Calculated properties

r²SCAN run on Si-doped GaP (F-43m, 3.9×10²⁰ cm⁻³, 1.56% of P sites substituted), periodic array of neutral dopants, at the undoped r2SCAN lattice (remark: the same calculation in HSE06 missed its lab check) finished: change from spin-orbit coupling in the optical effective mass (undoped host with as many holes in rigid bands) = 7 %
r²SCAN run on wz-CdS (P6_3mc) with 1.39% Br substitution on the S sublattice, 2.8×10²⁰ cm⁻³, periodic array of neutral dopants, at the undoped r2SCAN+rVV10 lattice (remark: the same calculation in HSE06 missed its lab check) finished: change from spin-orbit coupling in the optical effective mass (undoped host with as many electrons in rigid bands) = 0.0 %